Calculated properties

Crystal; Space group; Case; Method; Remark; DOS within ~0.4 eV of EF [states/eV per atom]
Au1 Cu1 Sb2; P-3m1; Pt incorporated on the Cu sublattice, on 1 of 9 sublattice sites; PBEsol; doubtful: the average over energy may be far from the value at the Fermi level itself, and can even change the other way; 0.388